Formula, Functional, Remark, Result
"Si-N glass (27 at.% N, balance Si, 2.443 g/cm3)", r2SCAN+rVV10, a learned potential made the glass, harmonic heat capacity (500 K) 0.884 J/(g K); harmonic heat capacity (600 K) 0.922 J/(g K)
Zn0.59Si0.21W0.2O1.61 glass, r2SCAN+rVV10, a learned potential made the glass, harmonic heat capacity (500 K) 0.528 J/(g K); harmonic heat capacity (600 K) 0.549 J/(g K)
"silicon boron oxynitride glass (B/(Si+B) = 0.09, N/(N+O) = 0.9)", r2SCAN+rVV10, a learned potential made the glass, harmonic heat capacity (100 K) 0.160 J/(g K); harmonic heat capacity (150 K) 0.312 J/(g K); harmonic heat capacity (200 K) 0.456 J/(g K); harmonic heat capacity (250 K) 0.585 J/(g K); harmonic heat capacity (300 K) 0.695 J/(g K); harmonic heat capacity (400 K) 0.863 J/(g K)
Hf0.53Ba0.35Zr0.12O1.65 glass, r2SCAN+rVV10, a learned potential made the glass, harmonic heat capacity (500 K) 0.335 J/(g K); harmonic heat capacity (600 K) 0.344 J/(g K)